Simulation summary

compound & symmetry & theory & result \\
\hline
FrYSe4 & No. 125 & r²SCAN+rVV10 shifted to the HSE06 gap & long-wavelength refractive index 2.56; high-frequency dielectric constant ε_∞ 6.56; n at 589 nm 2.83; long-wavelength refractive-index anisotropy 0.459; birefringence at 589 nm 0.639; threshold energy for direct absorption of 1 per micrometer 2.46 eV \\
As6O13 & P21/m & r²SCAN shifted to the HSE06 gap & long-wavelength refractive index 2.08; high-frequency dielectric constant ε_∞ 4.34; n at 589 nm 2.14; long-wavelength refractive-index anisotropy 0.053; birefringence at 589 nm 0.058; V-number 27 \\
Cs3KCo2Cl8 & No. 164 & r²SCAN+U+rVV10 shifted to the HSE06 gap & long-wavelength refractive index 1.62; high-frequency dielectric constant ε_∞ 2.63; n at 589 nm 1.64; long-wavelength refractive-index anisotropy 0.034; birefringence at 589 nm 0.038; V-number 44 \\
PuBrCl3 & No. 63 & r²SCAN+rVV10 shifted to the HSE06 gap & long-wavelength refractive index 2.03; high-frequency dielectric constant ε_∞ 4.10; n at 589 nm 2.28; long-wavelength refractive-index anisotropy 0.409; birefringence at 589 nm 0.701; threshold energy for direct absorption of 1 per micrometer 2.25 eV \\
RbNaLaBr5 & C2/c & r²SCAN+rVV10 shifted to the HSE06 gap & long-wavelength refractive index 1.69; high-frequency dielectric constant ε_∞ 2.86; n at 589 nm 1.72; long-wavelength refractive-index anisotropy 0.025; birefringence at 589 nm 0.027; V-number 31 \\
RhF5 & No. 15 & r²SCAN+rVV10 shifted to the HSE06 gap & long-wavelength refractive index 2.18; high-frequency dielectric constant ε_∞ 4.75; n at 589 nm 2.18; long-wavelength refractive-index anisotropy 0.226; birefringence at 589 nm 0.413; threshold energy for direct absorption of 1 per micrometer 1.75 eV \\
Ca3SnI8 & No. 166 & r²SCAN+rVV10 shifted to the HSE06 gap & long-wavelength refractive index 2.13; high-frequency dielectric constant ε_∞ 4.55; n at 589 nm 2.26; long-wavelength refractive-index anisotropy 0.037; birefringence at 589 nm 0.055; V-number 11 \\
C10H12AgF4N2NbO3 & No. 67 & r²SCAN+rVV10 shifted to the HSE06 gap & long-wavelength refractive index 1.72; high-frequency dielectric constant ε_∞ 2.97; n at 589 nm 1.76; long-wavelength refractive-index anisotropy 0.178; birefringence at 589 nm 0.202; V-number 26 \\
K2Fe(TeO4)2·2H2O & P-1 & r²SCAN+U shifted to the HSE06 gap & long-wavelength refractive index 1.75; high-frequency dielectric constant ε_∞ 3.06; n at 589 nm 1.82; long-wavelength refractive-index anisotropy 0.068; birefringence at 589 nm 0.148; threshold energy for direct absorption of 1 per micrometer 2.28 eV \\
Sr3As2 & No. 62 & r²SCAN+rVV10 shifted to the HSE06 gap & long-wavelength refractive index 2.79; high-frequency dielectric constant ε_∞ 7.80; n at 589 nm 3.35; long-wavelength refractive-index anisotropy 0.016; birefringence at 589 nm 0.501; threshold energy for direct absorption of 1 per micrometer 1.58 eV \\
La2ReO5 & I4/m & r²SCAN shifted to the HSE06 gap & long-wavelength refractive index 2.28; high-frequency dielectric constant ε_∞ 5.19; n at 589 nm 2.42; long-wavelength refractive-index anisotropy 0.172; birefringence at 589 nm 0.197; threshold energy for direct absorption of 1 per micrometer 2.19 eV \\
Pb2OsF8 & P-1 & r²SCAN+rVV10 shifted to the HSE06 gap & long-wavelength refractive index 1.80; high-frequency dielectric constant ε_∞ 3.24; n at 589 nm 1.84; long-wavelength refractive-index anisotropy 0.033; birefringence at 589 nm 0.041; threshold energy for direct absorption of 1 per micrometer 2.43 eV \\
C10H12Br6N4O & No. 43 & r²SCAN+rVV10 shifted to the HSE06 gap & long-wavelength refractive index 1.81; high-frequency dielectric constant ε_∞ 3.28; n at 589 nm 1.86; long-wavelength refractive-index anisotropy 0.261; birefringence at 589 nm 0.294; V-number 25 \\
TlMnGe2Br8 & No. 2 & r²SCAN+U+rVV10 shifted to the HSE06 gap & long-wavelength refractive index 2.44; high-frequency dielectric constant ε_∞ 5.95; n at 589 nm 2.20; long-wavelength refractive-index anisotropy 0.381; birefringence at 589 nm 0.416; threshold energy for direct absorption of 1 per micrometer 0.94 eV \\
C14H14O3 & No. 2 & r²SCAN+rVV10 shifted to the HSE06 gap & long-wavelength refractive index 1.92; high-frequency dielectric constant ε_∞ 3.68; n at 589 nm 2.06; long-wavelength refractive-index anisotropy 0.656; birefringence at 589 nm 0.895; threshold energy for direct absorption of 1 per micrometer 2.88 eV \\
K6Br3Cl2F & C2/m & r²SCAN+rVV10 shifted to the HSE06 gap & long-wavelength refractive index 1.58; high-frequency dielectric constant ε_∞ 2.48; n at 589 nm 1.59; long-wavelength refractive-index anisotropy 0.004; birefringence at 589 nm 0.004; V-number 44 \\